Simulation summary

DFT-PBEsol gives the ordered TaAs0.5P0.5(100) surface in Imm2, no. 44 (10.1 Å slab) a work function φ of 4.73 eV. DFT-PBEsol gives Hf2ZrSnO8 in P1 a Voigt–Reuss–Hill shear modulus of 87.24 GPa, an E_VRH of 230.1 GPa, a highest Gamma-point phonon wavenumber of the calculated cell of 757.3 cm-1, a ν_VRH of 0.319, a longitudinal sound speed in the polycrystalline material of 6.284 km s⁻¹ and a transverse wave speed cT in a polycrystalline solid of 3.242 km s⁻¹. DFT-PBEsol gives a neutral C vacancy defect in anti-CdI2-type CTa2 (supercell size: 27 atoms) a density of states N(E) averaged over approximately EF ± 0.4 eV of 0.477 states/eV per atom. HSE06@PBE gives the (100) surface of MgSiO3 in C2/m (5.2 Å film) a computed smallest direct gap of 4.603 eV. In experiments on bulk MgSiO3 (enstatite, Pbca), the band gap is 8.8 eV (300 K, normal-incidence specular reflectance). DFT-PBEsol predicts that the AlAs3GaIn(11-20) surface in P3m1, no. 156 (4.1 Å slab) has a surface energy per unit area of 0.54 J/m². DFT-PBEsol gives the Ge2N2O(010) surface in Cc, no. 9 (8.1 Å slab) an EA of 4.79 eV. DFT (LDA) gives Ag2AlGaO2Se2 in Pm, no. 6 (remark: doubtful: it includes the strain energy of another functional's geometry) an alloy formation enthalpy from the R3m parent compounds AgAlOSe and AgGaOSe of 0.836 meV per atom. DFT (LDA) predicts that a substitutional Bi impurity at the Mo site (next to 2 S and 4 Se) in MoSSe in Cm, no. 8 (1 in every 8 substituted) (remark: doubtful) has a total magnetization of the cell of 0.010 μB and a maximum spin magnetic moment on a single atom of 0.003 μB. DFT-HSE06 gives a (10-10)-oriented surface of PbS (lead sulfide) in P63mc, no. 186 (14.2 Å slab) a computed bandgap energy of 1.12 eV. In experiments on bulk PbS (Fm-3m), the band gap is 0.41 eV (bulk). PBEsol+D3(BJ) gives a two-dimensional (2D) nanosheet of ordered InTe0.5Se0.5 in Pmn21, no. 31 (number of layers: 2) a computed bandgap energy of 0.90 eV. HSE06@PBE gives the (11-20) surface of SrCaF4 in R-3m (5.9 Å film) a computed bandgap energy of 7.30 eV. DFT (LDA) predicts that the (11-20) surface of MoP in P-6m2 (9.7 Å film) has a work function φ of 4.85 eV.